DFT results

Formula; Space group; System; Functional; Remark; Result
c-Si; -; Sc in an interstitial position (Sc_i), charge 0, spin 3/2, about Td symmetry, nucleus: Si with 4 Si at 2.35 to 2.36 Å, 8.06 Å from the atom with the most spin, mean of 24 alike; DD-PBE0 on HSE06 geometries; "the ground state is unsure; sensitive to the k-mesh"; spin density integrated over the atom's Voronoi cell 0.007 electrons
4H-SiC; P63mc; Al on Si's site next to interstitial O, 4H polytype, charge 0, spin 1/2, on the quasi-cubic site of Si, about Cs symmetry, nucleus: Si with 1 O at 1.67 Å and 3 C at 1.83 to 1.85 Å, 2.63 Å from the atom with the most spin; hybrid DFT (HSE06); -; "spin density integrated over the atom's Voronoi cell 0.014 electrons; PAW-sphere s spin population of the atom 0.005 electrons; p-projected spin magnetization within the atom's PAW sphere 0.008 electrons; d-orbital spin population in the atom's PAW sphere 0.004 electrons"